Computed values

Calculations on the indium arsenide (110) [F-43m]/molybdenum diselenide (0001) [P6₃/mmc] interface, coincidence cell 2 with r2SCAN+rVV10 yield a work per unit area to separate the interface into two free surfaces of 0.252 J/m2, a minimum atom–atom distance between film and substrate of 3.28 Å and an interface dipole of -0.00808 eV.
Calculations on a terbium arsenate (110) [I4₁/amd]/zinc oxide (10-10) [P6₃mc] heterostructure with r2SCAN+rVV10 with HSE06 band edges (remark: 4f levels left out) yield a valence band offset Ev(film) − Ev(substrate) of -1.49 eV and a conduction band offset Ec(film) − Ec(substrate) of 1.99 eV.
With r2SCAN+rVV10, we obtain for the scandium monosulfide (100) [Fm-3m]/hafnium carbide (100) [Fm-3m] interface a work per unit area to separate the interface into two free surfaces of 1.09 J/m2, a minimum atom–atom distance between film and substrate of 2.21 Å and a work function difference (film minus the substrate) of -1.15 eV.
With r2SCAN+rVV10 with HSE06 band edges, we obtain for Fm-3m CaF2(110) on Fd-3m Si(110), fit 2 a valence band offset Ev(film) − Ev(substrate) of -6.68 eV and a conduction band offset Ec(film) − Ec(substrate) of 1.70 eV. As measured, the interface of Si with CaF2 has a conduction band offset of 2.3 eV (CaF2's edge is the higher, film, (111) face, XPS).
With r2SCAN+rVV10 with HSE06 band edges, we obtain for a gadolinium orthogallate (110) [Pnma]/alumina (01-12) [R-3c] heterostructure (remark: 4f levels left out) a valence band offset Ev(film) − Ev(substrate) of -0.216 eV and a conduction band offset Ec(film) − Ec(substrate) of -2.59 eV.
Calculations on ZnH₄C₄O₄ (zinc succinate) [C2/c] with r²SCAN yield an ε∞ (r2SCAN) of 2.64.
With r²SCAN, we obtain for the Mn-Ni compound MnNi₂ [I4₁/amd] (remark: the magnetic order is undecided) a highest magnetic moment on any atom of 3.56 Bohr magnetons, a μ0M of 1.65 T, a Fermi-level spin polarization magnitude of 35 % and a ferromagnetic stabilization energy relative to the lowest competing magnetic order of 2 meV per magnetic atom.
With r2SCAN+rVV10, we obtain for Rh(111) on Zr-ended CaZrO3(010) (orthorhombic perovskite structure) an interlayer distance at the interface of 2.05 Å.
Calculations on a Rb₂Se₃ (110) [Cmc2₁]/germanium selenide (100) [Pnma] heterostructure with r2SCAN+rVV10 with HSE06 band edges yield a valence band offset Ev(film) − Ev(substrate) of -0.334 eV and a conduction band offset Ec(film) − Ec(substrate) of -0.121 eV.
Calculations on the gallium fluoride (01-12) [R-3c]/aluminum fluoride (01-12) [R-3c] interface with r2SCAN+rVV10 yield a work per unit area to separate the interface into two free surfaces of 2.17 J/m2, a minimum atom–atom distance between film and substrate of 1.81 Å and an interface dipole of -0.422 eV.
With r2SCAN+rVV10, we obtain for the yttrium monosilicide (010) [Cmcm]/tantalum nitride (10-11) [P-6m2] interface a work per unit area to separate the interface into two free surfaces of 3.22 J/m2, a minimum atom–atom distance between film and substrate of 2.54 Å and a work function difference (film minus the substrate) of -1.79 eV.
With r2SCAN+rVV10, we obtain for I-42m Cu2CdSnTe4(101) on P42/mnm SnO2(110) a work per unit area to separate the interface into two free surfaces of 1.16 J/m2, a minimum atom–atom distance between film and substrate of 1.99 Å and an interface dipole of -1.08 eV.
With r2SCAN+rVV10, we obtain for the tantalum hemicarbide (0001) [P-3m1]/boron subphosphide (0001) [R-3m] interface, coincidence cell 2 a minimum atom–atom distance between film and substrate of 2.34 Å and an interface dipole of -0.0322 eV.
With HSE06 with r2SCAN's spin-orbit shift, we obtain for a MoSTe/molybdenum diselenide van der Waals heterostructure a calculated energy gap of the bottom layer of 1.79 eV and a calculated energy gap of the top layer of 1.49 eV.
With r²SCAN, we obtain for Lu2Ni5B4 [C2/m] a cell volume per atom of 11.4 A^3/atom.
Calculations on F-43m ZnTe(110) on C2/m SrBi2O4(100) with r2SCAN+rVV10 with HSE06 band edges yield a valence band offset Ev(film) − Ev(substrate) of 2.07 eV and a conduction band offset Ec(film) − Ec(substrate) of 0.572 eV.
Calculations on the Fe-Co compound Fe₄Co₅ [I4/mmm] with r²SCAN yield a magnetization M of 2.30 Bohr magnetons per atom.
With r2SCAN+rVV10, we obtain for the strontium metaantimonate (10-11) [P-31m]/niobium pentoxide (100) [C2/c] interface a work per unit area to separate the interface into two free surfaces of 1.28 J/m2, a minimum atom–atom distance between film and substrate of 2.00 Å and an interface dipole of -0.749 eV.
Calculations on a cadmium telluride (110) [F-43m]/boron phosphide (110) [F-43m] heterostructure with r2SCAN+rVV10 with HSE06 band edges yield a valence band offset Ev(film) − Ev(substrate) of -0.282 eV and a conduction band offset Ec(film) − Ec(substrate) of -0.941 eV.
Calculations on the silicon (001)/Pt₂Ge interface with r²SCAN yield an interfacial energy of -0.794 J/m2.
With r2SCAN+rVV10 with HSE06 band edges, we obtain for the copper (001)–corundum-structured alumina (01−12) interface an n-type Schottky barrier height of 4.06 eV. In experiments on Cu on Al2O3 (amorphous), the Schottky barrier for electrons is 3.6 eV (ALD film on (100) Si, not crystallized, internal photoemission).
With r2SCAN+rVV10, we obtain for the TiAlN₂ (001) [P4/mmm] [rock salt (100)]/tantalum nitride (100) [Fm-3m] interface, coincidence cell 2 a work per unit area to separate the interface into two free surfaces of 1.96 J/m2, a minimum atom–atom distance between film and substrate of 2.01 Å and a work function difference (film minus the substrate) of -1.42 eV.
With r2SCAN+rVV10, we obtain for the strontium zirconate (010) [Pnma]/LaOS (201) [Cmce] interface a work per unit area to separate the interface into two free surfaces of 1.32 J/m2, a minimum atom–atom distance between film and substrate of 2.03 Å and an interface dipole of -0.595 eV.
Calculations on the Al₂Ge₂O₇ (11-1) [C2/c]/cesium germanium iodide (11-20) [R3m] interface, coincidence cell 2 with r2SCAN+rVV10 yield a work per unit area to separate the interface into two free surfaces of 0.212 J/m2, a minimum atom–atom distance between film and substrate of 2.78 Å and an interface dipole of 0.286 eV.